We ran r2SCAN+rVV10 on the band of the O-H stretch of OH bonded to Si (one mode per cell) at the reacting site after the step Zr-O-H* + HfCl4 → Zr-O-HfCl3* + HCl (earlier: ZrCl4 binds at O-H and loses Cl as HCl, then H2O replaces the grafted group's Cl with OH, releasing HCl (three times)) on α-cristobalite SiO2(101) with 4.9 single silanols per nm² (1.6 nm² cell) (remark: not checked against measurements; the product may have lower forms) and found that its infrared intensity per cell for polarization perpendicular to the surface is 3.5 km/mol.

When a pair made of an interstitial H atom and As-site C in AlAs (charge 0, C3v symmetry, local vibrational mode: the 4th highest of 9) is calculated with r2SCAN, the fraction of the mode's kinetic energy localized on the defect's C atom is 0.54, the fraction of the mode's kinetic energy on an Al atom 2.02 Å from the defect's C (largest fraction among 3 such atoms) is 0.13, the KE(Al)/KE(mode) for Al at 2.02 Å from defect C (2nd highest ratio of 3 such atoms) is 0.13, the fractional contribution to the mode's kinetic energy from the 3rd largest contributor of 3 aluminum atoms 2.02 Å from the defect's carbon is 0.12, the fraction of the mode's kinetic energy localized on the defect's H atom is 0.04 and the vibration angle of the defect's C atom from a ⟨111⟩ direction is 0 degrees.

When an O atom (bonded to 1 In and 2 Ga at 1.81 to 2.08 Å) in amorphous mixed oxide of indium, gallium and zinc in the atomic proportions 1:4:1 (defect-free, quenched sample 5) is calculated with r2SCAN with semicore states (remark: such values missed their lab check; a learned potential made the glass), the nuclear quadrupole coupling constant C_Q of ¹⁷O is 5.16 MHz.

When an ordered monolayer of the phosphonic acid C10H6F17O3P (R-PO(OH)2 → RPO3H* + H*, R = 1H,1H,2H,2H-perfluorodecyl, H* on a surface anion) on adsorbate-free rutile-type TiO2(110) (2.09 molecules per nm², 2 per cell) is calculated with rev-vdW-DF2 (remark: not checked against measurements; sensitive to the slab's thickness), the reaction energy per molecule relative to the uncoated surface and gas-phase molecules (negative = favorable) is -3.28 eV and the reaction energy per unit area relative to the uncoated surface and gas-phase molecules (negative = favorable) is -6.9 eV/nm².

We ran binary-encounter-Bethe (BEB) theory on G0W0 levels//ωB97X-D3(BJ) on gaseous IrH2F (name: fluorodihydridoiridium) (remark: not checked against measurements) and found that its rate coefficient for ionization by electron impact (Maxwell–Boltzmann distribution, k_BT_e = 2 eV) is 2.8e-16 m³/s, its rate coefficient for ionization by electron impact (Maxwell–Boltzmann distribution, k_BT_e = 3 eV) is 2.2e-15 m³/s, its rate coefficient for ionization by electron impact (Maxwell–Boltzmann distribution, k_BT_e = 5 eV) is 1.3e-14 m³/s and its rate coefficient for ionization by electron impact (Maxwell–Boltzmann distribution, k_BT_e = 10 eV) is 6.4e-14 m³/s.

We ran PBE0-D3(BJ)/SMD//B3LYP-D4 on HBr + AlCl2(SbH2)(H2O) → AlBrCl2(H2O) + SbH3 (in water) (undissociated molecules at 1 mol/L in pure water, no explicit solvent) (remark: checked against only a few measurements) and found that its reaction Gibbs energy Δ_rG at 25 °C is -99.5 kJ/mol.

We ran PBEsol on HSE06 geometries on Al-site Os in AlN (charge +2, spin 1/2, about Cs symmetry, nucleus: Al with 4 N at 1.87 to 1.95 Å, 3.25 Å from the atom with the most spin, mean of 2 alike) (remark: the isotropic part lacks core polarization) and found that its isotropic component of the aluminum-27 hyperfine interaction is 7.25 MHz and its ²⁷Al anisotropic hyperfine constant b (A∥ = a + 2b) is 2.20 MHz.

When the reaction SiH2Br2* → SiH2Br* + Br* on Si/Ti-terminated C54-TiSi2(131) (axes a < b < c) is calculated with harmonic transition-state theory on optB88-vdW//rev-vdW-DF2 (remark: the same calculation in rev-vdW-DF2 missed its lab check on barriers; it probably has a faster way to split), the log10 of the backward rate constant in site⁻¹ s⁻¹ at 300 °C and unit coverages is 1.8 and the log₁₀ of the surface reaction probability per collision from the gas phase at 300 °C is 0.0.

When dissolved Li in IrSi (Pnma) (rich limits set by the pure elements or spontaneous vacancies, ignoring other compounds) is calculated with optB86b-vdW on r2SCAN geometries (remark: not checked against measurements), the equilibrium activation energy for diffusion by the interstitial mechanism, relative to its most stable site (Ir-rich limit) is 1.57 eV and the equilibrium activation energy for diffusion by the interstitial mechanism, relative to its most stable site (Si-rich limit) is 2.86 eV.

We ran HSE06 (partly with r2SCAN force constants) + T-matrix on C-site Cl in 4H-SiC (4H polytype, hexagonal (h) C site, charge -1) (remark: not checked against measurements; the defect's scattering is probably a little low; a charged defect's resonance can depend on the cell's size; from a small supercell, whose images affect the defect strongly) and found that its lowest resonant phonon-scattering frequency, sharp or broad, from the scattering phase shifts is 6.7 THz.

We ran PBEsol ΔSCF on HSE06 geometries on an O atom (bonded to 2 Si at 1.61 to 1.62 Å with an angle of 124°; 5.2 Å from the defect's centre; 2.7 Å into the amorphous SiO2 from the interface) at an O vacancy (charge 0; 0.5 Å into the amorphous Al2O3 from the interface) in a stack of amorphous Al2O3/amorphous SiO2 heterostructure (remark: atoms' shifts narrowly missed their lab check; one small model of the interface) and found that its change in the same atom's O 1s binding energy on introducing the defect is -0.04 eV, its O 1s core-level shift in the initial-state approximation, with respect to the same atom in the absence of the defect is -0.02 eV and its O 1s chemical shift due to final-state effects, relative to the same atom in the defect-free system is -0.02 eV.

We ran HSE06 on r2SCAN geometries on an O atom (bonded to 3 In; 3.70 Å from the defect) at interstitial H (charge -1; as a hydroxyl; nearest metals In at 2.4 Å, In at 2.5 Å, Zn at 2.6 Å, Zn at 2.8 Å and In at 3.0 Å) in amorphous indium-zinc oxide (1:3 In:Zn) (remark: such values missed their lab check; a learned potential made the glass; it may ionize in a larger cell; metals trap two of the electrons, and in HSE06 such forms are almost never as stable as charge +1) and found that its nuclear quadrupole coupling constant C_Q of ¹⁷O is 4.09 MHz.

We ran harmonic transition-state theory on optB88-vdW//rev-vdW-DF2 on the reaction SiI3OCH3* → SiI2OCH3* + I* on Si-terminated HfSi(210) (axes b < c < a) (remark: the same calculation in rev-vdW-DF2 missed its lab check on barriers; an adsorbate has partly split; it probably has a faster way to split) and found that its decadic logarithm of the forward rate coefficient in s⁻¹ at 200 °C is 11.7, its decadic logarithm of the forward rate coefficient in s⁻¹ at 300 °C is 11.9 and its decadic logarithm of the forward rate coefficient in s⁻¹ at 400 °C is 12.0.

We ran HSE06 on an O atom (bonded to 1 Si at 1.62 Å and 1 Ga at 1.82 Å with an angle of 130°; 0.5 Å into the amorphous SiO2 from the interface) in a stack of a-SiO2 on (001)-oriented β-Ga2O3 (remark: one small model of the interface) and found that its ground-state intrinsic atomic orbital charge q_IAO of O is -0.86 e.

When CHNH2* → CNH2* + H* on Al/Cu-terminated η2-CuAl(001) (axes b < c < a) is calculated with optB88-vdW//rev-vdW-DF2 (remark: the same calculation in rev-vdW-DF2 missed its lab check), the transition-state energy relative to the adsorbed reactant is 1.52 eV.

We ran r2SCAN+rVV10 with PBEsol's Born charges and ε∞ on an anatase TiO2 supercell of 16 formula units with 1 Ti replaced by B and 1 H added interstitially (lowest arrangement found, stress-free, space group P1, the ideal anatase cell's axes a ≤ b, single domain at 0 K and fixed strain) (remark: this method missed its lab check) and found that its ΔD/(ε_0 ΔE) along a between E = ±1 MV/cm is 53.0, its P(1 MV/cm) − P(0) along a in the stiffer sense is 4.55 μC/cm2, its energy stored per unit volume at 1 MV/cm along a, in the less easily polarised sense is 2.26 J/cm³, its polarization change ΔP along a under 1 MV/cm applied in the dielectrically softer sense is 4.65 μC/cm2 and its W_st (1 MV/cm, E ∥ a, softer sense) is 2.33 J/cm³.

When the W-on-Ti substitution at the (101) wall between head-to-tail 90° domains in tetragonal PbTiO3 (charge +2, defect at (0.5, 0.5, 0.5) of the non-polar parent's cell, one defect per 89 Å² of wall) is calculated with HSE06 on r2SCAN+rVV10 geometries (remark: not checked against measurements; the periodic cell distorts the wall's potential step; uncorrected for its images' field, which can attract the wall), the defect-to-DW binding energy (positive means attraction) is 0.109 eV and the abs(E_domain 1 − E_domain 2) of the defect is 0.005 eV.

We ran r2SCAN on Zr at the coincidence interface of Ru(0001) with bcc Ta(110) (one solute atom per 0.76 nm², matched at 6:5 surface cells, rotated by 19.5°, Ta strained by 0.2% and -1.8%) (remark: not checked against measurements; an idealized interface, with no sites tried inside the Ta; the conductor would break within itself first) and found that its E_seg^FS (solute on the Ta fracture surface vs. substitutional in bulk Ru, negative if bound) is 0.76 eV.

We ran r2SCAN on a Zn atom (bonded to 4 O; 3.94 Å from the defect) at interstitial H (charge -1; as H on metal; nearest metals Ga at 1.6 Å, In at 2.2 Å, Zn at 2.6 Å, Zn at 2.7 Å and Ga at 3.6 Å) in amorphous mixed oxide of indium, gallium and zinc in the atomic proportions 1:1:2 (remark: not checked against measurements; a learned potential made the glass; usually not the lowest form at this charge; includes a lasting rearrangement of the glass; without the cell's charged background, about 0.2 eV higher per unit of positive charge; with the core hole its sign may differ) and found that its initial-state contribution to the Zn 1s binding energy shift from the average over Zn atoms in the defect-free film is -0.21 eV and its Zn 1s binding energy shift in the initial-state approximation, relative to the same atom without the defect is -0.10 eV.

We ran r2SCAN on an O atom (bonded to 1 Ga and 2 Zn; 3.11 Å from the defect) at an O vacancy holding two H (charge +2; as one H on metal and a hydroxyl; the missing O was bonded to 1 Ga and 3 Zn; nearest metals Ga at 1.6 Å, Zn at 2.1 Å, Zn at 2.1 Å, Zn at 2.6 Å and In at 3.4 Å) in amorphous In-Ga-Zn oxide (In:Ga:Zn = 1:3:6) (remark: not checked against measurements; a learned potential made the glass; without the cell's charged background, about 0.2 eV higher per unit of positive charge; with the core hole its sign may differ) and found that its initial-state contribution to the O 1s binding energy shift from the average over O atoms in the defect-free film is -0.14 eV and its O 1s binding energy shift in the initial-state approximation, relative to the same atom without the defect is 0.08 eV.

When an O atom (bonded to 3 Hf at 2.06 to 2.17 Å; 2.7 Å from the defect's centre; 4.7 Å into the monoclinic HfO2(010) from the electrode's outer plane) at Ti on Hf's site (2.9 Å into the monoclinic HfO2(010) from the electrode's outer plane) in a stack of TiN(001)/m-HfO2(010)/TiN(001) stack with 7.5 extra O atoms per nm² is calculated with r2SCAN (remark: one small model of the interface), the ground-state QTAIM charge of O is -1.35 e and the number of screening electrons drawn onto the core-hole atom in states within roughly 1 eV of the Fermi energy is 0.00.

We ran binary-encounter-Bethe (BEB) theory on G0W0 levels//ωB97X-D3(BJ) on gaseous In(NH2)2 (name: diamidoindium) (remark: this method missed its lab check) and found that its maximum total electron-impact ionization cross section is 10.6 Å².

We ran r2SCAN on an O atom (bonded to 3 Ga; 3.37 Å from the defect) at an O vacancy (charge 0; the missing O was bonded to 3 Ga; nearest metals Ga at 1.5 Å, Ga at 2.0 Å, Ga at 2.1 Å, In at 3.5 Å and Ga at 3.7 Å) in amorphous indium-gallium oxide (1:5 In:Ga) (remark: such values missed their lab check; a learned potential made the glass) and found that its nuclear quadrupole coupling constant C_Q of ¹⁷O is 6.20 MHz and its asymmetry η_Q of the quadrupole coupling tensor is 0.53.

When the second transition state in the aqueous oxidation of the Si-Si bond of SiH(SiH3)(OH)-SiH3 (a cluster model of silicon) by peracetic acid with HF (3 further explicit waters, etchant at 1 mol/L, its parts already together, multistep oxidation; at this point: Si-O forms, Si-Si breaks, O-O breaks and H transfer) is calculated with ωB97M-V/SMD//B3LYP-D4, the bond order (Wiberg) of the Si–Si linkage to the departing fragment is 0.80, the intrinsic atomic orbital (IAO) charge on the Si center is 0.82 e and the charge of the departing Si atom in the intrinsic atomic orbital basis is 0.34 e.

We ran r2SCAN on a pair made of an interstitial H atom and Cu-site Zn in cuprite (Cu2O) (charge 0, C1 but nearly Cs symmetry, atom: the defect's H, with 1 Zn and 3 Cu as neighbours) (remark: the structure may be metastable in r2SCAN) and found that its on-site force constant along the stiffest axis (all other atoms fixed) is 9.07 eV/Å², its on-site force constant along the intermediate principal axis (all other atoms fixed) is 1.94 eV/Å², its smallest eigenvalue of the on-site force-constant matrix with all other atoms held fixed is 0.73 eV/Å² and its harmonic zero-point energy difference (H minus D) is 49 meV.

We ran PBEsol on HSE06 geometries on the model's only Hf atom bonded to eight O in the amorphous HfO2 in a stack of HfO2/SiO2/Si(001) structure with nitridation of the SiO2 layer (remark: atoms' shifts narrowly missed their lab check; one small model of the interface; the frozen core made Hf's shifts 21% too large in test molecules) and found that its initial-state Hf 4f BE shift vs. the mean BE inside a-HfO2 is 0.17 eV.

When aqueous Si-O scission with the HF/H3O⁺ pair as the etchant (SiH(GeH3)2-OH cluster for SiGe) (3 further explicit waters, etchant at 1 mol/L, its parts already together, associative path) is calculated with ωB97M-V/C-PCM//B3LYP-D4 (remark: this method missed its lab check; no saddle was found, so a constrained structure stands in for it), the relative free energy of TS2 at 25 °C (Si-O cleavage, separated reactants taken as zero) is 22.2 kJ/mol.

We ran HSE06 ΔSCF on r2SCAN geometries on a Ga atom (neighbours O at 1.87, 1.92 and 1.93 Å; H at 1.56 Å; nearest metal Ga at 3.04 Å; 1.56 Å from the defect) at an O vacancy with one H 2.9 Å away (charge -1; as H on metal; the missing O was bonded to 3 Ga; the metals nearest to the vacant site are Ga at 1.6 Å, Ga at 1.6 Å, Ga at 2.1 Å, Ga at 3.4 Å and Ga at 3.4 Å) in amorphous gallium-zinc oxide (5:1 Ga:Zn) (remark: not checked against measurements; a learned potential made the glass; metals trap two of the electrons; without the cell's charged background, about 0.2 eV higher per unit of positive charge) and found that its XPS chemical shift ΔE_b of the Ga 2p level relative to its mean in the defect-free film is -0.29 eV.

We ran r2SCAN+rVV10 on a C atom (in CH3In; bonded to 3 H and In) of the adsorbed product of the step O-H* + O-InMe2* → (O)2InMe* + CH4 (earlier: InMe3 binds at O-H and loses Me as CH4) on hydroxylated rutile SnO2(110) with 4.7 terminal and 4.7 bridging OH per nm² (coverage 0.78 per nm²) (remark: the product may have lower forms) and found that its d(C–H) is 1.09 Å, its d(C–In) is 2.14 Å and its vertical offset Δz from the highest non-H atom of the pre-adsorption surface is 2.5 Å.

When the reaction Rh(EtCp)(chd)* + O* → Rh(EtCp)* + cyclo[CH(O)CHCH2CH2CHCH]* on Rh(211) precovered with 7.9 O per nm² (1.78 nm² cell, chd: 1,3-cyclohexadiene) is calculated with harmonic transition-state theory on r2SCAN+rVV10//rev-vdW-DF2 (remark: the same calculation in rev-vdW-DF2 missed its lab check on clean surfaces' barriers; the layer rearranges into a higher form than its reference, and a lower one may exist; an adsorbate's ring lies on the surface, and has nearly left its metal; the barrier may be too high, as the path starts above the reactants' lowest state; the barrier may be too low, as DFT didn't follow the whole path; DFT didn't follow the whole path; the slab's lower magnetic state isn't used; may be too fast, as any rise to the separated fragments isn't counted), the log10 of the forward reaction rate per site in s⁻¹ at unit coverages and 200 °C is -18.1, the log10 of the forward reaction rate per site in s⁻¹ at unit coverages and 300 °C is -12.6 and the log10 of the forward reaction rate per site in s⁻¹ at unit coverages and 400 °C is -8.8.

When the gas-phase dissociative electron attachment e⁻ + Co(CO)(NO)(NMe3) → Co(CO)(NO)⁻ + NMe3 is calculated with r2SCAN-D4//ωB97X-D3(BJ) (remark: not checked against measurements), the E_th (thermochemical, 0 K) is -0.07 eV.

When the reaction Si2H6* → SiH3SiH2* + H* on Si-terminated Mo3Si(110) precovered with 3.7 N(CH3)2 per nm² (1.35 nm² cell) is calculated with r2SCAN+rVV10//rev-vdW-DF2 (remark: the same calculation in rev-vdW-DF2 missed its lab check on clean surfaces' barriers; the layer rearranges into a higher form than its reference, and a lower one may exist; an adsorbate has partly split; an adsorbed state may be short-lived; the saddle has no imaginary mode on a rigid slab; the search may have missed a lower arrangement of the layer), the transition-state energy relative to the adsorbed reactant is 0.14 eV.